Crystal, Space group, Case, Functional, Result
ordered Ga₀.₂₅Al₀.₇₅P, #215, "Ba dopant on a Ga site, an ordered alloy", DD-RSH-CAM, "shortest Ba–P separation, defect charge +1 2.85 Å; Ba displacement from the ideal lattice site, charge state +1 0.78 Å; shortest Ba–P separation, defect charge 0 2.85 Å; Ba displacement from the ideal lattice site, charge state 0 0.68 Å; shortest Ba–P separation, defect charge -1 2.88 Å; Ba displacement from the ideal lattice site, charge state -1 0.36 Å"
B3 AlP, -, Ba dopant on an Al site, DD-RSH-CAM, "shortest Ba–P separation, defect charge -1 2.83 Å; Ba displacement from the ideal lattice site, charge state -1 0.67 Å"